Simulation summary

an antiparallel bilayer of GaS on H-MoTe2 in AbA BaaB stacking, sites lettered from the bottom, anions in capitals, strained to a common lattice by rev-vdW-DF2 (remark: not checked against measurements) => electrostatic potential step (vacuum above minus below) 1.9 mV, interlayer shear mode of rigid layers 15.6 cm-1, interlayer breathing mode of rigid layers 28.3 cm-1
an antiparallel bilayer of MoS2 in AbA BaB stacking, sites lettered from the bottom, anions in capitals by rev-vdW-DF2 in Quantum ESPRESSO on VASP's geometries (remark: not checked against measurements) => electrostatic potential step (vacuum above minus below) 0.4 mV